compound	space group	system	theory	remark	effective mass of electrons [m₀]
tetragonal yttrium orthoniobate	-	biaxial ε_∥ = -2%, (001) plane	GGA-PBEsol	-	2.21
trigonal NaLiZnO₂	#156	uniaxial ε_[0001] = -3.6%, ε_⊥ = 0	TASK	-	0.39
orthorhombic Al₂B₄N₃As₃	#38	-	r2SCAN+D3(BJ)	-	0.43
trigonal Ge₄Sn₂SeTe₅	#156	-	HSE06 hybrid DFT	-	0.25
rhombohedral La₂PbHfO₆	#146	-	r2SCAN meta-GGA	-	2.05
monoclinic Ge₂SeTe	#8	-	LAK	-	0.29
tetragonal Be₄CdTe₅	#119	-	GGA-PBEsol	-	0.37
Al6Se5S	P3m1	-	HLE17	-	0.58
C18H16N4O2	P-1	at 6 GPa	GLLB-SC	-	4.02
monoclinic Ga₃AlAs₄	#8	-	DFT-LDA	-	0.05
triclinic Ag₃AuO₆	#1	-	r2SCAN meta-GGA	-	0.89
triclinic C₇H₆N₄Se	#2	-	r2SCAN+D4	doubtful	4.80